Simulation summary

According to r²SCAN+rVV10, wurtzite ZnO with Mg on 16.7% of the cation sites ((0001) film at +3% biaxial strain, one quasi-random Zn40Mg8O48 cell, uniform polarization reversal through the layered hexagonal structure) has a ½ΔP on switching, c-axis component of 69.9 μC/cm2, a mean anion displacement between the two polarization states, relative to the cations of 1.001 Å and an average dynamical charge per anion along the switching path of -2.09 e.

At the LDA level, Ga-substituted wurtzite Al0.67Sc0.33N (8.33% cation-site substitution) (Al28Sc16Ga4N48 SQS (one configuration), (0001) film strained biaxially by -2%, homogeneous +P to -P or reverse switching through the layered hexagonal structure) shows a ½ΔP on switching, c-axis component of 124.4 μC/cm2.

At the r²SCAN+rVV10 level, Y-substituted wurtzite Al0.75Sc0.25N (16.7% cation-site substitution) (Al28Sc12Y8N48 SQS (one configuration), (0001) film strained biaxially by 0%, homogeneous +P to -P or reverse switching through the layered hexagonal structure) shows a ½ΔP on switching, c-axis component of 100.0 μC/cm2, a mean anion displacement between the two polarization states, relative to the cations of 1.016 Å and an average dynamical charge per anion along the switching path of -3.02 e.

According to LDA, B-substituted wurtzite GaN (20.8% cation-site substitution) (fully relaxed, one Ga38B10N48 SQS, uniform switching through the layered hexagonal (P6_3/mmc) structure) has a ½ΔP on switching, c-axis component of 147.6 μC/cm2.

At the r²SCAN+rVV10 level, wurtzite GaN ((0001) film at +3% biaxial strain, uniform polarization reversal through the layered hexagonal structure) shows a ½ΔP on switching, c-axis component of 123.4 μC/cm2, a mean anion displacement between the two polarization states, relative to the cations of 1.186 Å and an average dynamical charge per anion along the switching path of -3.07 e.

According to r²SCAN, wurtzite AlN doped with O (6.25% of anion sites), charge-compensated by cation vacancies (2.08% of cation sites) (homogeneous ferroelectric switching via the layered hexagonal (h-BN-like) state, Al47N45O3 supercell, zero external stress) has a ½ΔP on switching, c-axis component of 130.6 μC/cm2.

At the r²SCAN+rVV10 level, B-substituted wurtzite GaN (4.17% cation-site substitution) (Ga46B2N48 SQS (one configuration), (0001) film strained biaxially by +2%, homogeneous +P to -P or reverse switching through the layered hexagonal structure) shows a ½ΔP on switching, c-axis component of 129.2 μC/cm2, a mean anion displacement between the two polarization states, relative to the cations of 1.209 Å and an average dynamical charge per anion along the switching path of -3.03 e.

According to r²SCAN+rVV10, wurtzite GaN with Sc on 16.7% of the cation sites ((0001) film at -2% biaxial strain, one quasi-random Ga40Sc8N48 cell, uniform polarization reversal through the layered hexagonal structure) has a ½ΔP on switching, c-axis component of 135.2 μC/cm2, a mean anion displacement between the two polarization states, relative to the cations of 1.331 Å and an average dynamical charge per anion along the switching path of -2.91 e.

At the LDA level, Gd-substituted wurtzite AlN (25% cation-site substitution) (fully relaxed, one Al36Gd12N48 SQS, uniform switching through the layered hexagonal (P6_3/mmc) structure) shows a ½ΔP on switching, c-axis component of 114.6 μC/cm2.

At the LDA level, Gd-substituted wurtzite Ga0.75Sc0.25N (8.33% cation-site substitution) (fully relaxed, one Ga32Sc12Gd4N48 SQS, uniform switching through the layered hexagonal (P6_3/mmc) structure) shows a ½ΔP on switching, c-axis component of 115.1 μC/cm2.

According to r²SCAN, B-substituted wurtzite GaN (16.7% cation-site substitution) (Ga40B8N48 SQS (one configuration), (0001) film strained biaxially by +1%, homogeneous +P to -P or reverse switching through the layered hexagonal structure) has a ½ΔP on switching, c-axis component of 138.3 μC/cm2.

According to r²SCAN+rVV10, wurtzite Al0.67Sc0.33N doped with O (12.5% of anion sites), charge-compensated by cation vacancies (4.17% of cation sites) (fully relaxed, one Al30Sc16N42O6 SQS, uniform switching through the layered hexagonal (P6_3/mmc) structure) has a ½ΔP on switching, c-axis component of 100.8 μC/cm2, a mean anion displacement between the two polarization states, relative to the cations of 1.008 Å and an average dynamical charge per anion along the switching path of -2.87 e.

At the r²SCAN level, Sc-substituted wurtzite GaN (41.7% cation-site substitution) (Ga28Sc20N48 SQS (one configuration), (0001) film strained biaxially by -1%, homogeneous +P to -P or reverse switching through the layered hexagonal structure) shows a ½ΔP on switching, c-axis component of 117.3 μC/cm2.

At the r²SCAN+rVV10 level, Y-substituted wurtzite Al0.67Sc0.33N (4.17% cation-site substitution) (fully relaxed, one Al30Sc16Y2N48 SQS, uniform switching through the layered hexagonal (P6_3/mmc) structure) shows a ½ΔP on switching, c-axis component of 105.7 μC/cm2, a mean anion displacement between the two polarization states, relative to the cations of 1.025 Å and an average dynamical charge per anion along the switching path of -3.03 e.

At the r²SCAN level, wurtzite AlN in which Zn replaces 12.5% of the cations and 4.17% of the N sites are left vacant for charge compensation (fully relaxed, one Al42Zn6N46 SQS, uniform switching through the layered hexagonal (P6_3/mmc) structure) shows a ½ΔP on switching, c-axis component of 123.4 μC/cm2.

At the LDA level, polar orthorhombic (Pca21) HfO2 ((111) film, ε_biax = -1%, homogeneous ferroelectric switching, layer-swapping path (polar to spacer, spacer to polar)) (remark: not checked against measurements) shows a ½ΔP on switching, c-axis component of 58.8 μC/cm2.